Calculated properties

a-HfO2 slab with 6.7 surface OH per nm², reaction Hf(NMe2)4 → HfC8H24N4(H)* (in which the surface's O-H bond parts, with what it took from the surface in brackets; Hf(NMe2)4 = tetrakis(dimethylamido)hafnium) at a full inhibitor layer of CF3C2H4SH (bound by CF3C2H4SH + OH* → C3H4SF3* + H2O; 3.3 per nm²), 1.19 nm² surface unit cell by optB88-vdW//r2SCAN+rVV10 (remark: not checked against measurements; one patch of a glass that a learned potential made) => adsorbed-product state energy with respect to the isolated reactants -1.71 eV